Simulation summary

Compound	Space group	Theory	Remark	SrO$_2$–BaO$_2$ mixing energy (Cmcm endmembers as reference) [meV/atom]
ordered Ba$_{0.75}$Sr$_{0.25}$O$_2$	Imm2	DFT-PBEsol	doubtful: the cell and its end members may not have kept one structure	12.37